| Crystal | Case | Functional | Remark | Result |
|---|---|---|---|---|
| monoclinic HfO2, space group P21/c, with Ti substituted on 6.25% of the cation sublattice | 0 GPa, Hf30Ti2O64 quasirandom supercell, single configuration | DFT-LDA | not checked against measurements | energy relative to the polar Pca21 phase -54.0 meV per formula unit |
| N on O's site in amorphous InGaZnO4 | at an O site originally bonded to Ga at 2.02 Å, In at 2.11 Å, In at 2.16 Å, In at 2.29 Å | DD-PBE0 | a learned potential made the glass; not checked against measurements, and a related check on crystals missed; a single hole may be bound too weakly; one site in one model; includes a lasting rearrangement of the glass | transition level below conduction band (+1/0) 1.16 eV; transition level above valence band (+1/0) 2.44 eV |